First-principles data

Formula	Symmetry	System	Functional	Remark	Result
chalcopyrite cadmium silicon arsenide	-	-	HSE12	-	hole effective mass (harmonic mean over directions) 0.197 m₀
CdGeTeO6	P312	-	r2SCAN+rVV10	-	hole effective mass (harmonic mean over directions) 1.136 m₀
Pb3Te2Br2	P-1	-	DFT-PBEsol	doubtful	hole effective mass (harmonic mean over directions) 0.440 m₀
ZrGeSeTe3	Cmc21	-	r2SCAN+D3(BJ)-ATM	-	hole effective mass (harmonic mean over directions) 0.638 m₀
KRbCdSiS4	I222	-	DFT-PBEsol	-	hole effective mass (harmonic mean over directions) 0.841 m₀
Cs2PbSnGeTe4	Cm	-	DFT-r2SCAN	doubtful	hole effective mass (harmonic mean over directions) 0.467 m₀
CdMn2Br6	P-31m	sheet, 1 layer	BEEF-vdW	doubtful	hole effective mass (harmonic mean over directions) 1.064 m₀
Mg2HgSe3	Cc	-	rev-vdW-DF2	doubtful	hole effective mass (harmonic mean over directions) 0.396 m₀
ScSCl	Pmmn	-	TASK	doubtful	hole effective mass (harmonic mean over directions) 0.737 m₀
BaSr2O3	Immm	-	DFT (LDA)	doubtful	hole effective mass (harmonic mean over directions) 0.908 m₀
In4GaAs4Sb	I-4m2	-	DFT-HSE06	doubtful: the gap is so narrow that the bands may be inverted	hole effective mass (harmonic mean over directions) 0.043 m₀
Bi3SbS2Te4	Pm	-	rVV10	doubtful: the gap is so narrow that the bands may be inverted	hole effective mass (harmonic mean over directions) 0.162 m₀
In6TeS2Se3	Cm	-	r2SCAN+D3(BJ)	-	hole effective mass (harmonic mean over directions) 0.263 m₀
Cs2NiPdC4N4Br2	I4/mmm	-	DFT-PBEsol	-	hole effective mass (harmonic mean over directions) 0.860 m₀; isotropic shear modulus μ (Hill approximation) 12.75 GPa; polycrystalline Young's modulus (Hill) 34.22 GPa; elastic stiffness c11 104.6 GPa; elastic stiffness c12 81.67 GPa; elastic stiffness c13 6.83 GPa
Mg2SeI2	P-3m1	-	rVV10	-	hole effective mass (harmonic mean over directions) 0.484 m₀; isotropic shear modulus μ (Hill approximation) 14.67 GPa; polycrystalline Young's modulus (Hill) 37.34 GPa; elastic stiffness c11 67.98 GPa; elastic stiffness c12 20.22 GPa
CsAgTeCl6	P312	-	DFT-HSE06	doubtful	hole effective mass (harmonic mean over directions) 7.315 m₀
corundum-type Mg4Ta2O9	P-3c1	-	DFT-r2SCAN	doubtful	hole effective mass (harmonic mean over directions) 1.316 m₀
CaSn2S3	I4/mmm	-	optPBE-vdW	-	hole effective mass (harmonic mean over directions) 0.097 m₀
MgCd2STe2	P3m1	-	DFT (LDA)	-	hole effective mass (harmonic mean over directions) 0.218 m₀
InGa3Se3S	Pm	2D form, 2 monolayers	HSE06+D3	doubtful	hole effective mass (harmonic mean over directions) 3.467 m₀
GaBN2	Amm2	-	DFT-HSE06	-	hole effective mass (harmonic mean over directions) 1.716 m₀
Ca5ZnO6	C2/m	-	PBEsol+U	-	hole effective mass (harmonic mean over directions) 0.919 m₀
Sr3Ga2P4	C2/c	-	DFT-r2SCAN	-	hole effective mass (harmonic mean over directions) 0.358 m₀
Mg4Ga2BiSbN8	Pm	-	DFT-HSE06	doubtful	hole effective mass (harmonic mean over directions) 1.473 m₀